Simulation summary

crystal & system & theory & remark & defect-induced initial-state Ti 2p CLS of a single atom at 3.7 Å from the centre of the defect [eV] & defect-induced ΔE$_{B}$(Ti 2p) (initial state, averaged over 3 atoms 3.8 Å from the defect center) [eV] \\
\hline
amorphous HfO2 between Ti3AlC(001) electrodes & interstitial N (0.3 Å outside the electrode's outer plane; nearest its centre are N at 0.0 Å, Ti at 2.0 Å and Ti at 2.1 Å) in a stack & PBEsol on r2SCAN geometries & atoms' shifts narrowly missed their lab check; one small model of the interface; the stack's own moments are left out & -0.05 & -0.05 \\